{"formula": "Sr4S3Se", "sg": "Pm-3m", "xc": "mBJ", "computed band gap [eV]": 3.50}